ωB97M-V//r2SCAN+rVV10 predicts that the reaction Y* + 3 F* + 2 H(Me2amd)(g) → Y vacancy + YF(Me2amd)2(g) + 2 HF(g) (Me2amd = N,N'-dimethylacetamidinate) at a top Y atom (originally bonded to 8 F) on (010) YF3 surface (in-plane supercell area: 1.66 nm2) (remark: r2SCAN+rVV10 missed its lab check on which materials etch) has an overall reaction energy per atom removed of 7.04 eV.

r2SCAN+rVV10 gives a free-standing (010) film of 6 cation layers cut from monoclinic (P21/c) HfO2 (with 1 × (O replaced by 2 F) on each face per 26 Å² cell) (remark: not checked against measurements) an effective coordination number in cation layer 1 (counted from the surface, mean of both faces) of 6.1, an effective coordination number in cation layer 2 (counted from the surface, mean of both faces) of 6.7 and an effective coordination number in cation layer 3 (counted from the surface, mean of both faces) of 6.8.

LAK + Landauer transport predicts that the fcc Cu Σ9 (221)[1-10] symmetrical tilt grain boundary containing Si (occupying Cu lattice sites, 5.21 solutes per nm²) (remark: the same calculation in r2SCAN missed its lab check on pure metals' clean boundaries; may not be converged) has a specific resistance added to the clean boundary's of 0.139 fΩ m², a specific resistance of 0.394 fΩ m², a mean electron reflection probability of 30.9 % and a Landauer conductance per area of 0.7854 ×10¹⁵ S/m².

RPBE//rev-vdW-DF2 predicts that the reaction AlH2(CH2CHCH2)* → AlH2* + CH2CHCH2* on Al/Ni-terminated NiAl(110) (remark: this method puts whole depositions too far uphill) has a reaction energy (each species adsorbed separately) of 0.51 eV.

PBEsol on r2SCAN geometries gives interstitial N at the coherent twin boundary on (112) in Mo in Im-3m (remark: not checked against measurements; may not be converged with the cell's size) a segregation energy (on the lowest site in the fault, negative if bound) of -1.372 eV.

LAK on r2SCAN geometries gives an O atom (bonded to 3 In; to 3 In and 1 Zn without the defect; 2.60 Å from the defect) at an O vacancy (charge +2; the missing O was bonded to 4 In; nearest metals In at 2.1 Å, In at 2.3 Å, In at 2.6 Å, In at 2.7 Å and Zn at 3.0 Å) in amorphous In-Zn oxide (In:Zn = 1:1) (remark: such values missed their lab check; a learned potential made the glass; includes a lasting rearrangement of the glass) a quadrupole coupling C_Q of ¹⁷O of 2.95 MHz.

RPBE + harmonic transition-state theory on rescaled r2SCAN geometries and vibrations gives diffusion of interstitial F in Al in Fm-3m (remark: not checked against measurements; most of the impurity would be trapped at vacancies, so a measured diffusivity would be lower) a log10 of the diffusivity in m²/s (100 °C) of -13.1, a log10 of the diffusivity in m²/s (400 °C) of -10.3, a log10 of the diffusivity in m²/s (800 °C) of -9.0, an activation energy of diffusion (Arrhenius slope at 400 °C) of 0.47 eV and a log10 of the diffusion prefactor D0 in m²/s (400 °C) of -6.8.

B3LYP-D4/C-PCM predicts that hydrolysis of the Si–O bond in the SiO2 cluster model Si(OSiH3)2Cl-OSiH3 by H2O in aqueous solution (3 additional explicit water molecules, pure water, associative mechanism) (remark: this method missed its lab check) has a Gibbs energy rise at 25 °C (between the two points that set ωB97M-V's barrier) of 78.6 kJ/mol.

r2SCAN+rVV10 gives Ta-doped tetragonal PbTiO3 (Ta on the Ti site at a head-to-tail 90° (101) domain wall) (charge state +1, defect at fractional coordinates (0.5, 0.5, 0.5) of the nonpolar parent cell, one defect per 89 Å² of domain wall) (remark: not checked against measurements; the periodic cell distorts the wall's potential step; uncorrected for its images' field, which can attract the wall; a lower bound) a highest overall climb for the wall to pass the defect (easier direction) of 0.134 eV and a highest overall climb for the wall to pass the defect (harder direction) of 0.164 eV.

r2SCAN + spin-orbit coupling + Boltzmann transport with a constant relaxation time predicts that β-YAl3 (r2SCAN-optimized geometry) (remark: the same calculation in r2SCAN missed its lab check on Hall coefficients for a constant mean free path; the mean Hall coefficient's sign depends on the scattering that is assumed) has an ordinary weak-field Hall coefficient at 295 K (negative if electron-like) (field along a) of -0.794 ×10⁻¹⁰ m³/C, an ordinary weak-field Hall coefficient at 295 K (negative if electron-like) (field along c) of -7.61 ×10⁻¹⁰ m³/C and an ordinary weak-field Hall coefficient at 295 K (negative if electron-like) (averaged over directions) of -3.07 ×10⁻¹⁰ m³/C.

r2SCAN-D4//ωB97X-D3(BJ) gives the gas-phase reaction HfCl4 + SiH3OH → Hf(OSiH3)Cl3 + HCl (second reactant: a molecular model of a lone silanol, in its smallest model; surface modeled: silica) (remark: not checked against measurements; the saddle lies below the separated products) an activation enthalpy at 298 K (from separated reactants, singlet path) of -14.3 kJ/mol.

transition-state theory on r2SCAN+rVV10 predicts that MoO2Cl2 adsorbed on a full inhibitor layer of butylphosphonic acid (bound by BuPO3H2 + OH* → PC4H10O3* + H2O; 3.4 per nm²), less one molecule per cell, on a-SiO2 slab with 4.1 surface OH per nm² (1.45 nm² supercell, gas pressure 10 Pa) (remark: not checked against measurements; one patch of a glass that a learned potential made; the slab has a lower form; with estimated vibrations) has a log10 of the equilibrium fractional coverage by the intact molecule, ignoring reactions (400 °C) of -4.9.

DFT-HSE06 predicts that a pair made of a N interstitial defect and substitutional As in Si (charge +1, spin 1/2, about C1 symmetry, nucleus: Si with 4 Si at 2.33 to 2.36 Å, 3.72 Å from the atom with the most spin, the lower in isotropic coupling's size of 2 such) (remark: this charge is never the stable one) has a net spin on the atom (in its Voronoi cell) of 0.030 electrons, a net s spin on the atom (in its PAW sphere) of 0.003 electrons, a net p spin on the atom (in its PAW sphere) of 0.009 electrons and a net d spin on the atom (in its PAW sphere) of 0.001 electrons.

B3LYP-D4/C-PCM predicts that the third transition state in the aqueous cleavage of the Si-N bond of Si(OH)3-NHSiH3 (a cluster model of silicon nitride) by F⁻ (3 further explicit waters, etchant at 1 mol/L, associative path; at this point: H transfer) has a Si-N distance (bond to the leaving group) of 2.056 Å and a magnitude of the imaginary frequency of 727 cm-1.

DFT-PBEsol predicts that F substituting for Co in an off-center position in CoSi in P2_13 (remark: not checked against measurements) has a formation energy relative to that of F's most stable site (extreme Co-rich limit, where a native defect costs no energy) of 1.15 eV, a formation energy relative to that of F's most stable site (extreme Si-rich limit, where a native defect costs no energy) of 0.00 eV and a formation energy relative to that of F's most stable site (chemical potentials midway between their two extremes) of 0.00 eV.

DD-r2SCAN gives Zn-site Li in ZnO (overall spin moment 1 μB when the defect charge is 0, 0 μB when it is -1) (remark: this level is far from its measurements) a mass-weighted displacement ΔQ between the charge states (0/-1) of 3.09 amu^½ Å and a largest displacement of an atom between the charge states (0/-1) of 0.36 Å.